| compound | space group | case | theory | remark | result |
|---|---|---|---|---|---|
| WP2 | C2/m | neutral W interstitial, 36-atom cell | HISS | - | DOS within ~0.4 eV of E_F 0.262 states/eV per atom |
| Hf8Al2C3N3 | P-3m1 | - | TM | - | DOS within ~0.4 eV of E_F 0.253 states/eV per atom |
| trigonal TaSn2 | P3112 | neutral O at an interstitial site (O_i), 27-atom supercell | HSE06 | - | DOS within ~0.4 eV of E_F 0.314 states/eV per atom |
| SrPd3P | C2/m | Cd substituting for Pd (12-fold site), 1 in 18 | r²SCAN-L | - | DOS within ~0.4 eV of E_F 0.393 states/eV per atom |
| monoclinic Ti10VSb5 | C2 | neutral vanadium-on-Sb antisite (next to 10 Ti), 32-atom supercell | PBEsol | - | DOS within ~0.4 eV of E_F 1.040 states/eV per atom |
| MnNiN2 | I-42d | Cu substituting for Ni, 1 in 8 | r2SCAN | - | DOS within ~0.4 eV of E_F 0.677 states/eV per atom |
| rhombohedral Ta3Mo5 | R3m | neutral Ta vacancy (V_Ta) (next to 4 Mo and 4 Ta), 32-atom supercell | r2SCAN | - | DOS within ~0.4 eV of E_F 0.651 states/eV per atom |
| tetragonal IrRh6Zn | P4/mmm | neutral Ir vacancy (V_Ir), 32-atom supercell | r2SCAN | - | DOS within ~0.4 eV of E_F 1.075 states/eV per atom |
| rhombohedral americium monoantimonide (AmSb) | R-3m | - | r2SCAN | - | DOS within ~0.4 eV of E_F 1.839 states/eV per atom; max. atomic spin moment m_s 6.499 μ_B |
| trigonal YPdSn | P31m | - | r2SCAN | - | DOS within ~0.4 eV of E_F 0.380 states/eV per atom |
| Ti2TaSn | P42/mmc | - | vdW-DF2 | - | DOS within ~0.4 eV of E_F 1.435 states/eV per atom |
| trigonal PtPd2Ag3 | P-3m1 | Pd-site Cu (Cu_Pd) (next to 6 Ag and 6 Pd), dopant: Cu, 8.33% | SOGGA | doubtful | DOS within ~0.4 eV of E_F 0.629 states/eV per atom |
| MgNi2Cu3 | C2/m | - | optB86b-vdW | - | DOS within ~0.4 eV of E_F 0.632 states/eV per atom |
| triclinic Ta8Nb2C5 | P-1 | - | HSE06 | - | DOS within ~0.4 eV of E_F 0.217 states/eV per atom |
| trigonal CaY2Te3 | P-3m1 | neutral Y interstitial (Y_i), 24-atom supercell | HSE06 | - | DOS within ~0.4 eV of E_F 0.416 states/eV per atom |
| tetragonal Ti4ZnGe7 | I-4m2 | - | r2SCAN | - | DOS within ~0.4 eV of E_F 0.378 states/eV per atom |